r2SCAN run on 4H-SiC [P63mc], C on Si's site next to interstitial N (remark: C_Si–N_i(+1) can rearrange into a lower defect; the host may rearrange around C_Si–N_i(+1); C_Si–N_i can rearrange into a lower defect; N_i can rearrange into a lower defect) finished: association energy for C_{Si}^{×} + N_{i}^{•} ⇌ (C_{Si}–N_{i})^{•} (energy cost of separating the pair) = 2.42 eV